Computed values

## gaseous Ti(NMe2)3(OSiH3)⁻, doublet, anion of: tris(dimethylamido)(siloxo)titanium
ωB97X-D3(BJ) results
length of the shortest bond between central Ti and ligand N: 1.974 Å
longest Ti–N distance from the central atom to a ligand: 1.986 Å
Ti–O distance: 1.954 Å
smallest nitrogen–titanium–nitrogen angle: 108 deg
maximum N–Ti–N valence angle: 111 deg
smallest N–Ti–O bond angle: 104 deg